Computed values

amorphous Si3N4 with 4.3 NH2 and 4.3 NH per nm², reaction [CH2O3S]H* + RuO4 → [CH2O3S]ORuO2(OH)* at a full inhibitor layer of methanesulfonic acid (bound by MeSO3H + NH2* → CH3SO3* + NH3; 3.4 per nm²), less one molecule per cell,, 1.16 nm² cell, gas at 10 Pa | transition-state theory on rev-vdW-DF2//r2SCAN+rVV10 (remark: not checked against measurements; an unconfirmed saddle; its edge-sharing tetrahedra may be unusually reactive; one patch of a glass that a learned potential made; the slab has a lower form; with estimated vibrations) | activation energy for reaction out of the adsorbed state from the Arrhenius equation at 250 °C 1.22 eV | log10 of the rate constant from the adsorbed state in s⁻¹ at 250 °C -0.2 | log10(k_rev/s⁻¹) at 250 °C -0.6 | base-10 logarithm of the reactive sticking coefficient, 250 °C -11.3
ZrN in Fm-3m, slip by 1/2[110] on (001) | RPBE on r2SCAN geometries (remark: not checked against measurements) | unstable stacking energy, atoms relaxed only perpendicular to the fault plane 2226 mJ/m²